Simulation summary

optB88-vdW gives a sheet of Hf2Zr2VSe10 in C2/m (2 layers) a work function φ of 5.77 eV.

SevenNet-l3i5+D3(BJ) (machine-learned potential) gives a Sb_Se center (site 3 of 4) in monoclinic Hf2 Se8 Sn1 Zr1 in P2/m, No. 10 (on 1 of 16 sublattice sites) an energy of substitution of 1.30 eV.

DFT (PBEsol) gives the (110) surface of Mg4TiPt5 in P4/mmm (4.1 Å film) an electronic DOS in a window of about ±0.2 eV centered on the Fermi energy of 0.573 states/eV per atom.

r2SCAN meta-GGA gives orthorhombic La1 Pd1 Si1 Zn2 in Imm2, No. 44 a unit-cell parameter a of 4.265 Å, a lattice parameter b of 4.336 Å and a c of 10.17 Å.